Calculated properties

La3Fe4Si4 in I-43m
functional: r²SCAN
lanthanum 5d occupation number per atom: 2.3
EF-referenced center of mass of the occupied La 5d partial DOS: -2.73 eV
lanthanum 4f occupation number per atom: 0.2
EF-referenced center of mass of the occupied La 4f partial DOS: -1.65 eV
iron 3d occupation number per atom: 6.8
EF-referenced center of mass of the occupied Fe 3d partial DOS: -2.46 eV